DFT results

We ran LAK on r2SCAN geometries on an H atom (of a hydroxyl; nearest O at 0.977 and 2.00 Å; its O has In at 2.18 Å (which has 5 O), In at 2.30 Å (5 O), In at 2.35 Å (6 O)) at interstitial H (charge +1; as a hydroxyl; nearest metals In at 2.6 Å, In at 2.6 Å, In at 2.7 Å, Ga at 2.8 Å and Ga at 2.8 Å) in low-density amorphous InGaZnO$_4$ (5.53 g/cm³) (remark: such values missed their lab check, which had only other elements; a learned potential made the glass; includes a lasting rearrangement of the glass) and found that its quadrupole coupling C_Q of ²H is 0.256 MHz and its field-gradient asymmetry η is 0.06.